Computed values

1. I4/mmm Hf3Te2(001)/Pbcn rhodium(III) oxide (100) stack: r²SCAN+rVV10 (remark: this method failed a lab check: work of separation) interfacial work of separation 1.25 J m⁻²